Computed values

PdAgBaF6 in No. 1 was studied in r2SCAN, where its n(Ag 4d) per atom summed over filled states equals 9.9, its occupied Ag 4d band centre relative to the VBM equals -1.02 eV, its n(Ba 5p) per atom summed over filled states equals 5.9, its occupied Ba 5p band centre relative to the VBM equals -10.45 eV, its n(Pd 4d) per atom summed over filled states equals 8.0 and its occupied Pd 4d band centre relative to the VBM equals -3.05 eV.
Y4Ti3GeO14 in R-3m was studied in r2SCAN, where its n(Ge 4p) per atom summed over filled states equals 0.9, its occupied Ge 4p band centre relative to the VBM equals -4.27 eV, its n(O 2p) per atom summed over filled states equals 4.9 and its occupied O 2p band centre relative to the VBM equals -2.30 eV.
Within r2SCAN, GaZn5Ir2 in No. 71 is found to have a n(Ir 5d) per atom summed over filled states of 8.5, an occupied Ir 5d band center relative to the Fermi level of -2.99 eV, a n(Zn 3d) per atom summed over filled states of 10, an occupied Zn 3d band center relative to the Fermi level of -7.61 eV, a n(Ga 4s) per atom summed over filled states of 1.4 and an occupied Ga 4s band center relative to the Fermi level of -7.06 eV.
InNb4C2Sb in No. 187 was studied in r2SCAN, where its n(Nb 4d) per atom summed over filled states equals 4.2, its occupied Nb 4d band center relative to the Fermi level equals -3.25 eV, its n(In 5s) per atom summed over filled states equals 1.1, its occupied In 5s band center relative to the Fermi level equals -5.89 eV, its n(In 5p) per atom summed over filled states equals 2.1 and its occupied In 5p band center relative to the Fermi level equals -3.06 eV.
Within r²SCAN+rVV10, HfCuRbTeS2 in No. 63 is found to have a n(Rb 4p) per atom summed over filled states of 6.0, an occupied Rb 4p band centre relative to the VBM of -12.44 eV, a n(Cu 3d) per atom summed over filled states of 9.7, an occupied Cu 3d band centre relative to the VBM of -3.34 eV, a n(Hf 5d) per atom summed over filled states of 2.7 and a n(Te 5s) per atom summed over filled states of 1.8.
Ga5Rh2Y in No. 71 was studied in r2SCAN, where its n(Ga 4p) per atom summed over filled states equals 2.1 and its occupied Ga 4p band center relative to the Fermi level equals -3.83 eV.
Within r²SCAN+rVV10, MnSb4 in No. 12 is found to have a n(Mn 3d) per atom summed over filled states of 5.6, an occupied Mn 3d band center relative to the Fermi level of -3.40 eV, a n(Sb 5s) per atom summed over filled states of 1.8, an occupied Sb 5s band center relative to the Fermi level of -9.63 eV, a n(Sb 5p) per atom summed over filled states of 3.4 and an occupied Sb 5p band center relative to the Fermi level of -3.31 eV.
Within r2SCAN, GaZnAuZr in No. 47 is found to have a n(Ga 4s) per atom summed over filled states of 1.3, an occupied Ga 4s band center relative to the Fermi level of -6.32 eV, a n(Ga 4p) per atom summed over filled states of 2.6 and an occupied Ga 4p band center relative to the Fermi level of -3.04 eV.
Within r2SCAN, AlCuIrMg in No. 216 is found to have a n(Ir 5d) per atom summed over filled states of 8.5, an occupied Ir 5d band center relative to the Fermi level of -2.97 eV, a n(Cu 3d) per atom summed over filled states of 9.8, an occupied Cu 3d band center relative to the Fermi level of -3.58 eV, a n(Al 3p) per atom summed over filled states of 2.7 and an occupied Al 3p band center relative to the Fermi level of -4.11 eV.
Within r²SCAN+rVV10, GdCeSe4S2 in No. 38 is found to have a n(Ce 5d) per atom summed over filled states of 2.1, a n(Ce 4f) per atom summed over filled states of 1.2, an occupied Ce 4f band center relative to the Fermi level of -0.74 eV, a n(Gd 5d) per atom summed over filled states of 1.9, a n(Gd 4f) per atom summed over filled states of 7.1 and an occupied Gd 4f band center relative to the Fermi level of -5.12 eV.
Within r²SCAN+rVV10, Ba2BiSnTe5 in Cmc21 is found to have a n(Ba 5p) per atom summed over filled states of 6.0, an occupied Ba 5p band center relative to the Fermi level of -14.11 eV, a n(Bi 6s) per atom summed over filled states of 2.0, an occupied Bi 6s band center relative to the Fermi level of -11.64 eV, a n(Bi 6p) per atom summed over filled states of 2.5 and a n(Sn 5s) per atom summed over filled states of 1.6.
Within r2SCAN, Tm10Mn13C18 in I-43m is found to have a n(Tm 5d) per atom summed over filled states of 2.0, a n(Mn 3d) per atom summed over filled states of 5.7, an occupied Mn 3d band center relative to the Fermi level of -2.92 eV, a n(C 2p) per atom summed over filled states of 3.3 and an occupied C 2p band center relative to the Fermi level of -3.99 eV.
Cu2ScYSi2 in No. 164 was studied in r2SCAN, where its n(Y 4d) per atom summed over filled states equals 2.1, its occupied Y 4d band center relative to the Fermi level equals -2.67 eV, its n(Sc 3d) per atom summed over filled states equals 1.9, its occupied Sc 3d band center relative to the Fermi level equals -2.47 eV, its n(Cu 3d) per atom summed over filled states equals 9.7 and its occupied Cu 3d band center relative to the Fermi level equals -3.74 eV.
Within r2SCAN, GaHgTlF6 in No. 149 is found to have a n(Ga 4s) per atom summed over filled states of 0.4, an occupied Ga 4s band centre relative to the VBM of -6.18 eV, a n(Ga 4p) per atom summed over filled states of 0.6, an occupied Ga 4p band centre relative to the VBM of -4.05 eV, a n(F 2p) per atom summed over filled states of 5.6 and an occupied F 2p band centre relative to the VBM of -2.95 eV.
Ir3La5 in No. 130 was studied in r2SCAN, where its n(La 5d) per atom summed over filled states equals 2.2, its occupied La 5d band center relative to the Fermi level equals -2.25 eV, its n(La 4f) per atom summed over filled states equals 0.2, its occupied La 4f band center relative to the Fermi level equals -2.06 eV, its n(Ir 5d) per atom summed over filled states equals 8.0 and its occupied Ir 5d band center relative to the Fermi level equals -2.55 eV.
NaB15 in No. 24 was studied in r2SCAN, where its n(B 2p) per atom summed over filled states equals 2.4 and its occupied B 2p band centre relative to the VBM equals -5.22 eV.